Simulation summary

metal-ferroelectric-metal stack of (001)-oriented P4mm BaTiO3 and V(001) electrodes at zero bias, 16 cation planes thick, ending in TiO2 below and BaO above, bcc V strained to fit the film, abrupt single-domain model, polarized away from the top interface / RPBE on r2SCAN+rVV10 geometries (remark: not checked against measurements; the electrode is strained by up to 5.9%; carriers spilled into the film in r2SCAN+rVV10, so barriers and fields reflect a pinned band edge, not the interface) / out-of-plane E-field in the film (negative if depolarizing): 1.1 MV/cm
wurtzite AlN(0001) capacitor with short-circuited Al(111) electrodes, 10-cation-layer film, fcc Al electrodes strained to the film's lattice, monodomain, sharp interfaces / TASK on r2SCAN+rVV10 geometries (remark: not checked against measurements; an electrode reconstructed) / out-of-plane E-field in the film (negative if depolarizing): 0.6 MV/cm
a shorted capacitor of polar (Pca21) Hf0.5Zr0.5O2 (001) between W(110) electrodes, 8 cation planes thick, ordered alloy, at +1% biaxial strain, bcc W strained to fit the film, abrupt single-domain model, polarization counted from cubic fluorite / RPBE on r2SCAN+rVV10 geometries (remark: not checked against measurements) / out-of-plane E-field in the film (negative if depolarizing): 1.6 MV/cm
metal–ferroelectric–metal stack (P4mm BaTiO3 (001) film, RhAl (001) electrodes with Rh termination, short-circuited), 16 cation planes thick, ending in TiO2 below and BaO above, CsCl-type RhAl strained to fit the film, abrupt single-domain model, polarized toward the top interface, reached by spontaneous reversal from the opposite polarity / TASK on r2SCAN+rVV10 geometries (remark: not checked against measurements; the electrode is strained by up to 5.7%) / out-of-plane E-field in the film (negative if depolarizing): 0.2 MV/cm
wurtzite AlN(0001) capacitor with short-circuited Pt(111) electrodes, 12-cation-layer film, fcc Pt electrodes strained to the film's lattice, monodomain, sharp interfaces / r2SCAN+rVV10 (remark: not checked against measurements; an electrode reconstructed) / out-of-plane E-field in the film (negative if depolarizing): -0.2 MV/cm
short-circuited CoSi2(001)/Hf0.5Zr0.5O2(001)/CoSi2(001) capacitor with a ferroelectric Pca2_1 film and Si-terminated electrodes, abrupt-interface monodomain model, ordered alloy, film thickness of 12 cation sheets, CoSi2 in the fluorite structure epitaxially strained to the film, P vs. cubic fluorite / TASK on r2SCAN+rVV10 geometries (remark: not checked against measurements; the electrode is strained by up to 5.1%) / out-of-plane E-field in the film (negative if depolarizing): 0.1 MV/cm
wurtzite Al0.67Sc0.33N(0001) capacitor with short-circuited Al(111) electrodes, 8 cation planes thick, ordered alloy with zigzag chains of the rarer cation, fcc Al strained to fit the film, abrupt single-domain model, with 1/3 N removed and 1/3 O added for each outermost cation at its top interface, polarized away from the top interface / PBEsol on r2SCAN+rVV10 geometries (remark: not checked against measurements) / out-of-plane E-field in the film (negative if depolarizing): 1.3 MV/cm
metal-ferroelectric-metal stack of (001)-oriented P4mm BaTiO3 and Ir(001) electrodes at zero bias, 17 cation planes thick, ending in BaO, fcc Ir strained to fit the film, abrupt single-domain model / TASK on r2SCAN+rVV10 geometries (remark: not checked against measurements; carriers spilled into the film in r2SCAN+rVV10, so barriers and fields reflect a pinned band edge, not the interface) / out-of-plane E-field in the film (negative if depolarizing): 3.8 MV/cm
a shorted capacitor of polar (Pca21) Hf0.5Zr0.5O2 (001) between Mo(110) electrodes, 8 cation planes thick, ordered alloy, bcc Mo strained to fit the film, abrupt single-domain model, polarization counted from cubic fluorite, with 1/2 O removed and 1/2 F added for each outermost cation at its top interface, polarized away from the top interface / RPBE on r2SCAN+rVV10 geometries (remark: not checked against measurements) / out-of-plane E-field in the film (negative if depolarizing): -0.6 MV/cm
metal-ferroelectric-metal stack of (001)-oriented P4mm PbTiO3 and Ag(001) electrodes at zero bias, 17 cation planes thick, ending in TiO2, fcc Ag strained to fit the film, abrupt single-domain model / TASK on r2SCAN+rVV10 geometries (remark: not checked against measurements; the electrode is strained by up to 5.0%; carriers spilled into the film in r2SCAN+rVV10, so barriers and fields reflect a pinned band edge, not the interface) / out-of-plane E-field in the film (negative if depolarizing): -4.1 MV/cm
(001)-oriented polar orthorhombic Hf0.5Zr0.5O2 (space group Pca2_1) between short-circuited titanium-terminated TiN(111) electrodes, 8 cation planes thick, ordered alloy, rock-salt TiN strained to fit the film, abrupt single-domain model, polarization counted from cubic fluorite, with 1/6 O removed for each outermost cation at its top interface, polarized toward the top interface / PBEsol on r2SCAN+rVV10 geometries (remark: not checked against measurements; a band edge is near the Fermi level in r2SCAN+rVV10, so carriers may spill into the film) / out-of-plane E-field in the film (negative if depolarizing): -2.4 MV/cm
metal-ferroelectric-metal stack of (001)-oriented P4mm PbTiO3 and Pt(001) electrodes at zero bias, 16 cation planes thick, ending in TiO2 below and PbO above, fcc Pt strained to fit the film, abrupt single-domain model, polarized toward the top interface / LDA on r2SCAN+rVV10 geometries (remark: not checked against measurements) / out-of-plane E-field in the film (negative if depolarizing): -0.2 MV/cm
metal–ferroelectric–metal stack (Pca2_1 Hf0.5Zr0.5O2 (001) film, TaN (001) electrodes, short-circuited), cation-ordered monodomain film of 8 cation layers, rocksalt TaN electrodes strained to the film lattice, sharp interfaces, P relative to cubic fluorite / RPBE on r2SCAN+rVV10 geometries (remark: not checked against measurements; the electrode is strained by up to 6.9%) / out-of-plane E-field in the film (negative if depolarizing): -1.5 MV/cm
a shorted capacitor of wurtzite AlN (0001) between NbO2-ended SrNbO3(001) electrodes, 8 cation planes thick, cubic perovskite SrNbO3 strained to fit the film, abrupt single-domain model / r2SCAN+rVV10 (remark: not checked against measurements; the electrode is strained by up to 5.7%; an electrode reconstructed) / out-of-plane E-field in the film (negative if depolarizing): -2.3 MV/cm
a shorted capacitor of tetragonal (P4mm) PbTiO3 (001) between RuO2-ended SrRuO3(001) electrodes, 17 cation planes thick, ending in PbO, at -3% biaxial strain, cubic perovskite SrRuO3 strained to fit the film, abrupt single-domain model / LDA on r2SCAN+rVV10 geometries (remark: not checked against measurements; sensitive to spin; carriers spilled into the film in r2SCAN+rVV10, so barriers and fields reflect a pinned band edge, not the interface) / out-of-plane E-field in the film (negative if depolarizing): -4.6 MV/cm
(111)-oriented polar orthorhombic Hf0.5Zr0.5O2 (space group Pca2_1) between short-circuited tungsten-terminated WN(0001) electrodes, single-domain ordered-alloy film of 6 cation layers, abrupt interfaces, NiAs-type WN coherently strained to the film, cubic fluorite as the polarization reference / r2SCAN+rVV10 (remark: not checked against measurements) / out-of-plane E-field in the film (negative if depolarizing): 4.3 MV/cm